Simulation summary

BiGaO3 (R-3, No. 148) by rVV10 (remark: doubtful: it relaxed to a cell whose proportions differ from the given one's by over 8%) => me* 0.96 m₀
Cd2Be2S3Se (Amm2, No. 38) by r²SCAN => me* 0.24 m₀
Li2PbS3 (Imm2, No. 44) by EV93 => me* 0.53 m₀
Ba2GaO3Cl (P4/nmm, No. 129) by OFR2 => me* 0.36 m₀
AsSCl (P21/m) by vdW-DF3-opt1 (remark: doubtful) => me* 0.54 m₀
LaAlTa2O8 (Imm2) by HSE => me* 1.21 m₀
Ge4SSeTe2 (R3m, No. 160) by r²SCAN => me* 0.24 m₀
Ac2SH4 (R-3m) by r²SCAN (remark: doubtful) => me* 0.70 m₀
Zn4SeTe3 (Pmm2, No. 25) by GGA-PBEsol => me* 0.09 m₀
Al3GaTeSe2S (Pm, No. 6) by HSE06+D3(BJ) (remark: doubtful) => me* 0.40 m₀
Ca4As2ClI (R-3m) by GGA-PBEsol => me* 0.43 m₀
ScGaAl2N4 (Cmmm) by GGA-PBEsol => me* 0.52 m₀
SrAl2C2 (P-3m1, No. 164) by r²SCAN => me* 0.36 m₀
Al3PAsSb (C2221) by WC (remark: doubtful) => me* 0.30 m₀
B3AlP2Sb2 (P3m1, No. 156) by HSE => me* 0.33 m₀
Zn4TeS3 (Pm) by r²SCAN => me* 0.21 m₀